Calculated properties

r²SCAN run on ZrFeAs in P-62m finished: mass density = 7.76 g/cm3, E_compound − E_competing phases = 116 meV per atom, energy of cohesion = 5.18 eV atom⁻¹, DOS at the Fermi level = 0.38 per eV per atom
r²SCAN run on KTl3UO5 in P21/m finished: mass density = 8.21 g/cm3, E_compound − E_competing phases = 29 meV per atom, energy of cohesion = 4.66 eV atom⁻¹
r²SCAN run on Mg2P2O7 in P21/c finished: mass density = 3.18 g/cm3, energy of cohesion = 5.50 eV atom⁻¹; vs observed: Mg2P2O7 (monoclinic, P21/c): density = 3.06 g/cm³
rev-vdW-DF2 run on CaTiBr6 in R3, no. 146 finished: mass density = 3.84 g/cm3, E_compound − E_competing phases = 25 meV per atom
r²SCAN run on NdBO3 (neodymium orthoborate) in P21/m, no. 11 finished: mass density = 5.53 g/cm3, E_compound − E_competing phases = 21 meV per atom
r²SCAN run on ReFe4Ir in Cmmm, no. 65 finished: mass density = 13.18 g/cm3, E_compound − E_competing phases = 118 meV per atom, energy of cohesion = 5.57 eV atom⁻¹, DOS at the Fermi level = 0.77 per eV per atom
r2SCAN+rVV10 run on YScS3 in Pnma, no. 62 finished: mass density = 3.63 g/cm3, E_compound − E_competing phases = 1 meV per atom, energy of cohesion = 5.88 eV atom⁻¹; vs observed: YScS3 (orthorhombic, Pna21): density = 3.63 g/cm³ (single crystal, X-ray density)
r²SCAN run on CoSn2Ge in Cmce, no. 64 finished: mass density = 8.07 g/cm3, E_compound − E_competing phases = 153 meV per atom, energy of cohesion = 3.68 eV atom⁻¹, DOS at the Fermi level = 0.37 per eV per atom
r2SCAN+rVV10 run on CaTh4Co4 in Pmmn, no. 59 finished: mass density = 9.95 g/cm3, E_compound − E_competing phases = 21 meV per atom, energy of cohesion = 5.45 eV atom⁻¹, DOS at the Fermi level = 0.67 per eV per atom
r2SCAN+rVV10 run on UMoO4F4 in P321 finished: mass density = 4.68 g/cm3, E_compound − E_competing phases = 41 meV per atom, energy of cohesion = 5.61 eV atom⁻¹
r2SCAN+rVV10 run on half-Heusler NbRuSb in F-43m, no. 216 finished: mass density = 9.04 g/cm3, E_compound − E_competing phases = -204 meV per atom, energy of cohesion = 5.94 eV atom⁻¹
r²SCAN run on TaAlB4 in P6/mmm, no. 191 finished: mass density = 7.90 g/cm3, energy of cohesion = 6.43 eV atom⁻¹, DOS at the Fermi level = 0.115 per eV per atom
r²SCAN run on BaSi in Pnma finished: mass density = 4.39 g/cm3, E_compound − E_competing phases = 11 meV per atom, energy of cohesion = 3.87 eV atom⁻¹, DOS at the Fermi level = 0.18 per eV per atom; vs observed: BaSi (Cmcm): density = 4.433 g/cm³ (X-ray)
r²SCAN run on Ir3Ge7-type molybdenum antimonide finished: mass density = 8.51 g/cm3, E_compound − E_competing phases = 1 meV per atom, energy of cohesion = 3.47 eV atom⁻¹, DOS at the Fermi level = 0.90 per eV per atom
r²SCAN run on Pa2NiIn4Te2 in I4/mmm, no. 139 finished: mass density = 8.99 g/cm3, E_compound − E_competing phases = 17 meV per atom, energy of cohesion = 4.02 eV atom⁻¹, DOS at the Fermi level = 0.60 per eV per atom
r2SCAN+rVV10 run on SrLuInO4 in Pnma, no. 62 finished: mass density = 7.80 g/cm3, E_compound − E_competing phases = 3 meV per atom, energy of cohesion = 5.94 eV atom⁻¹